First-principles data

Compound; System; Theory; Shortest bond length O-Ru [Å]; Longest bond length O-Ru [Å]; Bond length O-Al (to the adsorbate) [Å]
(2×2)-O_hcp/Ru(0001) at θ_O = 0.25; "surface O atom (bonded to 3 Ru, and to Al of the adsorbate; 0.1 Å above the adsorbate-free surface's top heavy atom) beside intact adsorbed AlMe2Cl, adsorbate coverage of 0.99 per nm²"; r²SCAN+rVV10; 2.08; 2.10; 1.84